{"compound": "CrRh2Ir4", "space_group": "P-31m, #162", "method": "DFT (r2SCAN)", "net spin moment [μ_B/atom]": 0.0}
{"compound": "Nb3Cu2Pb2", "space_group": "I4/mmm, #139", "method": "DFT (r2SCAN)", "net spin moment [μ_B/atom]": 0.0}
{"compound": "Y7Cu16BeO32", "space_group": "P1, #1", "method": "hybrid DFT (HSE06)", "remark": "the magnetic order is undecided", "net spin moment [μ_B/atom]": 0.0}
{"compound": "Sr3Te2Br2", "space_group": "R-3m, #166", "method": "r2SCAN+rVV10", "net spin moment [μ_B/atom]": 0.0}